Simulation summary

Cu2Ca2AsSb (P-6m2, #187), -2.4% biaxial strain parallel to (10-10)
functional: GGA-PBEsol
average DOS within approximately ±0.2 eV of the Fermi level: 0.152 states/eV per atom
strain energy E_s: 9.680 meV per atom
average in-plane stress (tensile positive): -3.207 GPa